When Zr3Hf2Si2N3 (space group Immm, No. 71) is calculated with vdW-DF-C09, the average DOS within approximately ±0.4 eV of the Fermi level is 0.358 states/eV per atom.

We ran PBE on Br substituting for S (next to 3 Sn) in MoSn3S8 (space group R-3m) (6.25% Br) (remark: doubtful) and found that its average DOS within approximately ±0.4 eV of the Fermi level is 0.332 states/eV per atom.

We ran r²SCAN on a neutral N-on-C antisite defect in Ti2CN (space group R-3m, No. 166) (32-atom cell) and found that its average DOS within approximately ±0.4 eV of the Fermi level is 0.307 states/eV per atom.

We ran PBEsol on Ti-site Nb in ordered Hf0.5Ti0.5C (space group C2/m, No. 12) (25% Nb) and found that its average DOS within approximately ±0.4 eV of the Fermi level is 0.190 states/eV per atom.

When Sn2Ag3Co3 (space group Pmm2, No. 25) is calculated with PBEsol, the average DOS within approximately ±0.4 eV of the Fermi level is 1.007 states/eV per atom, the spin polarization P close to the Fermi level is -58.71 % and the largest single-site spin moment (m_max) is 1.389 μ_B.

We ran WC on VTa2NbO8 (space group Cmm2) and found that its average DOS within approximately ±0.4 eV of the Fermi level is 0.413 states/eV per atom, its spin polarization P close to the Fermi level is 29.58 % and its largest single-site spin moment (m_max) is 2.018 μ_B.

We ran PBEsol on Zr-site Pb in ordered Hf0.5Zr0.5N (space group P4/mmm, No. 123) (under +1% of biaxial strain in the (001) plane, 12.5% Pb) and found that its average DOS within approximately ±0.4 eV of the Fermi level is 0.297 states/eV per atom.

When Ga-site Zn in Ga2Fe6C (space group P4/mmm, No. 123) (25% Zn) is calculated with LAK, the average DOS within approximately ±0.4 eV of the Fermi level is 0.586 states/eV per atom, the spin polarization P close to the Fermi level is -40.39 %, the total spin moment ms of the cell is 28.87 μ_B and the largest single-site spin moment (m_max) is 2.775 μ_B.